Formula, System, Theory, Remark, Absolute VBM position (referenced to the vacuum above) [eV], Conduction band edge with respect to the vacuum level above the slab [eV]
4-layer WS₂ with AbA CaC BcB CbC stacking, "stacking written from the bottom layer up, anion sites capitalized", LDA, not checked against measurements, -5.241, -4.273